Simulation summary

Crystal	Symmetry	Case	Theory	Remark	Result
amorphous InGaZnO₄ surface model (OH coverage = 6.9 nm⁻²)	-	band of the antisymmetric deformation of CH3 bonded to Sn (4 modes per cell) at the reacting site after the step O-SnMe3* + H2O → O-SnMe2(OH)* + CH4 (earlier: SnMe4 binds at O-H and loses Me as CH4), in-plane cell area of 1.2 nm²	r2SCAN+rVV10	such values missed their lab check in r2SCAN+rVV10; one small patch, and a learned potential made the glass; the product may have lower forms	intensity-weighted centroid of the harmonic frequencies 1442 cm⁻¹; ν̃_harm with H replaced by ²H 1043 cm⁻¹
diamond-cubic germanium	-	aluminum–bismuth complex (Al_Ge–Bi_Ge), lowest-energy configuration for each charge state	DD-r2SCAN	-	lowest eigenvalue of the elastic dipole tensor in charge state 0 (positive for lattice expansion) 7.9 eV; intermediate eigenvalue of the elastic dipole tensor in charge state 0 (positive for lattice expansion) 8.5 eV; highest principal component of the elastic dipole tensor, P_max (charge state 0, positive for expansion of the host) 8.5 eV
gallium zinc oxide (amorphous, 2 Ga per 1 Zn)	-	Zn atom (bonded to 4 O; 3.13 Å from the defect) at interstitial H (charge -1; as H on metal; nearest metals Ga at 1.6 Å, Ga at 2.7 Å, Zn at 3.0 Å, Zn at 3.0 Å and Ga at 3.1 Å)	HSE06 on r2SCAN geometries	such values missed their lab check; a learned potential made the glass; usually not the lowest form at this charge	QCC C_Q for Zn-67 -23.4 MHz
zinc blende AlN with Sr on 4.17% of the cation sites and Hf on 4.17% of the cation sites	-	stress-free, one quasi-random Al44Sr2Hf2N48 cell	LDA	not checked against measurements	energy above the wurtzite phase 70.0 meV per formula unit
dissociation of adsorbed CH₃CH(CH₃)OH into adsorbed CH₃CH(CH₃)O and H on CH₂CHCHCH₂-precovered Mo(110) (1.8 CH₂CHCHCH₂ per nm²)	-	in-plane cell area 1.12 nm²	harmonic transition-state theory on r2SCAN+rVV10//rev-vdW-DF2	the same calculation in rev-vdW-DF2 missed its lab check on clean surfaces' barriers; the layer has a lower arrangement that the search missed; may be too fast, as any rise to the separated fragments isn't counted	log10(k1/s⁻¹), forward step, T = 200 °C 11.2; log10(k1/s⁻¹), forward step, T = 300 °C 11.5; log10(k1/s⁻¹), forward step, T = 400 °C 11.8
a (110) superlattice of perovskite BaTiO3 and BaSnO3	-	1 and 1 cation planes in turn, stress-free, space group P4mm	r2SCAN+rVV10	not checked against measurements	average Ba bond length 2.873 Å; shortest bond distance involving barium 2.848 Å; Ba effective coordination number 11.9; maximum displacement d_max of Ba from its ideal site 0.06 Å; average Sn bond length 2.067 Å; shortest bond distance involving tin 2.055 Å
O interstitial in amorphous In-Ga-O (In:Ga = 1:5)	-	EF at the CBM, referenced to ½O₂	DD-PBE0	a learned potential made the glass; not checked against measurements, and a related check on crystals missed	SD of E_form over sites (charge state -2) 0.37 eV
cobalt disilicide	Fm3̄m	niobium incorporated on the silicon sublattice (Nb_Si), chemical potentials bounded by the elemental phases or spontaneous vacancy formation, competing compounds not considered	RPBE on r2SCAN geometries	not checked against measurements	heat of solution of bulk niobium at the Co-rich limit -0.19 eV; heat of solution of bulk niobium at the Si-rich limit 0.43 eV
4H-SiC	P63mc	Sc on Si's site next to Ti on Si's site, 4H polytype, charge -1, on the Si site with 4 C at 1.88 to 1.89 Å, atom: Ti with 4 C at 1.92 to 2.03 Å, part of the defect	r2SCAN ΔSCF	such values missed their lab check, which had only other elements	Ti 2p binding energy minus that of titanium substituting for silicon in charge state 0 -0.64 eV; initial-state term of ΔEB(Ti 2p) (reference: Ti on the Si site, defect charge 0) -0.67 eV; final-state relaxation contribution to the Ti 2p BE shift (reference: Ti on the Si sublattice at charge 0) 0.03 eV
electron-impact cracking of Ta(SiH₃)Cl₄ gas to TaCl₄⁺ + SiH₃ + 2e⁻	-	-	CCSD(T)//ωB97X-D3(BJ)	not checked against measurements	Eth (thermochemical, 0 K) 9.05 eV
alpha-alumina	-	sodium incorporated on the aluminum sublattice (Na_Al), total spin moment of 1 μB in the -1 charge state and 0 μB in the -2 charge state	HSE06	the carrier changes its orbital on the way; such barriers missed their lab check, and real ones can be far lower	Marcus activation energy for hole capture by the defect in charge state -2 0.01 eV
P42/nmc tetragonal modification of ZrO₂	-	polar-phase (011) in-plane lattice, ε∥ = +3%, this phase in its lowest-energy epitaxial orientation	PBEsol	the same calculation in r2SCAN+rVV10 missed its lab check; the tetragonal cell is distorted, and is tetragonal only on average	relative energy with respect to the ferroelectric Pca2_1 film 30.2 meV per formula unit
amorphous In-Zn oxide (In:Zn = 1:5)	-	defect-free	LAK on r2SCAN geometries	such values missed their lab check; a learned potential made the glass	mean size of the quadrupole coupling C_Q of ⁶⁷Zn, highest of 6 quenched samples 21.1 MHz; 1σ inter-sample scatter of the mean ⁶⁷Zn NQCC magnitude, C_Q, over 6 quenched models 0.7 MHz
hydroxyl-covered monoclinic HfO₂(1̄11) with OH densities of 2.3 nm⁻² (terminal) and 2.3 nm⁻² (bridging)	-	C atom (in C7H9Ru; bonded to H, 2 C and Ru; one of 4 alike) of the adsorbed product of the step O-H* + Ru(EtCp)(dmpd) → O-Ru(EtCp)* + Hdmpd (dmpd = 2,4-dimethylpentadienyl), coverage = 0.76/nm2	r2SCAN ΔSCF on r2SCAN+rVV10 geometries	not checked against measurements; the product may have lower forms	core-level C 1s binding-energy shift (relative to C bonded to H, 2 C and Ru in gaseous Ru(EtCp)(dmpd), C-C 1.43 Å, C-Ru 2.22 Å) 0.10 eV; initial-state part of the C 1s shift (relative to C bonded to H, 2 C and Ru in gaseous Ru(EtCp)(dmpd), C-C 1.43 Å, C-Ru 2.22 Å) 0.91 eV; final-state (screening) part of the C 1s shift (relative to C bonded to H, 2 C and Ru in gaseous Ru(EtCp)(dmpd), C-C 1.43 Å, C-Ru 2.22 Å) -0.81 eV
unbroken, regular Hf-O bond in the vicinity of the a-HfO₂-on-a-SiO₂ interface (model no. 2)	-	0.9 Å into the amorphous HfO2 from interface 1, total charge 0, reaction: among the atoms of Hf-O + H2, a step that breaks Hf-O and H-H and forms Hf-O, Hf-H, Hf-O and O-H	r2SCAN	one path at one site in one model; may include a change elsewhere in the stack; the end differs between HSE06 and r2SCAN; not checked against measurements	final-state energy, EFS, with the bare neutral site and H₂ in the gas phase as the energy zero 1.71 eV
Al5 adsorbed on single-layer 1T-SnS₂	-	most stable configuration found, no reaction with the surface	PBEsol	the same calculation in r2SCAN+rVV10 missed its lab check; a larger cell may hold a lower, longer shape; rests on an intact structure that is metastable against reacting with the surface	excess energy per atom relative to the bulk metal 0.76 eV; average energy per atom needed to remove all atoms of the cluster from the surface to vacuum as free atoms 3.05 eV; splitting energy into 3-atom + 2-atom adsorbed clusters 0.40 eV